First-principles data

Cu₂InAlO₄ [P3̄m1] by PBE+U+D3(BJ) -> elastic constant C33 410.1 GPa, elastic constant C44 15.95 GPa, Poisson's ratio (Hill average) 0.364, longitudinal speed of sound in a polycrystal 5.800 km/s, transverse speed of sound in a polycrystal 2.684 km/s, elastic Debye temperature 393.1 K